Simulation summary

Calculations on the (100) facet of YScTe (P4/nmm) (film thickness 8.4 Å) with HSE06 (remark: doubtful: it includes the strain energy of another functional's geometry) yield a specific surface energy of 0.85 J/m2.
Calculations on the (100) facet of TiCrN (P4/nmm) (film thickness 4.4 Å) with PET-OMat-S (machine-learned potential) yield a specific surface energy of 2.86 J/m2.